DFT results

LDA predicts that GaScAl2O6 (R3) (remark: doubtful: it includes the strain energy of another functional's geometry) has an energy of mixing from GaAl3O6 and GaSc3O6 in the R3 structure of 33.94 meV/atom.